Simulation summary

- Pd2PtLa2 in Immm, orthorhombic, (001) face, 12.1 Å thick layer: rev-vdW-DF2 work function 2.47 eV
- Hf3ScC2S2 in P3m1, trigonal, (11-20) face, 8.4 Å thick layer: HSE06 work function 3.30 eV
- FePt8 in I4/mmm, (110) surface, 11.7 Å film: HSE06 (remark: doubtful) work function 5.45 eV
- La6NO5 in C2/m, monoclinic, (010) face, 5.4 Å thick layer: BEEF-vdW work function 2.75 eV
- Al3Pt2, thin (11-20)-oriented layer, ca. 8 Å thick, outermost aluminum exchanged for germanium: r²SCAN work function 4.77 eV
- AlCuNiZr in P-6m2, hexagonal, (11-20) face, 10.3 Å thick layer: LDA work function 4.57 eV
- WRu2Si in P4/mmm, (110) surface, 8.1 Å film: r²SCAN+SOC work function 4.69 eV
- IrIn3 in Cmcm, (010) surface, 9.6 Å film: HSE06 work function 3.95 eV
- BiSn2Ga2 in P4/mbm, tetragonal, (100) face, 8.5 Å thick layer: HSE06 work function 4.20 eV
- Pt2VS4Te2 in C2/m, monoclinic, two-dimensional structure, N = 2 layers: rVV10 (remark: doubtful: the cells may differ in a second way, such as a distortion that only some of them made, so their differences needn't come from the stated change) work function 5.05 eV
- Sc4PdGa3 in P4/mmm, (110) surface, 11.7 Å film: GAM work function 3.69 eV
- Ti2WRh in P4/mmm, (110) surface, 6.6 Å film: PBEsol work function 4.58 eV
- Mn4WNb5 in P4/mmm, tetragonal, (101) face, 9.0 Å thick layer: PBEsol work function 4.19 eV
- AuLa2Ge in Fm-3m, cubic, (110) face, 5.3 Å thick layer: HISS+SOC work function 2.91 eV
- Ni8Ta5 in R-3m, rhombohedral, (10-11) face, 4.1 Å thick layer: r²SCAN work function 4.60 eV
- Al3Zn4 in P63/m, hexagonal, (0001) face, 11.5 Å thick layer: r²SCAN work function 4.04 eV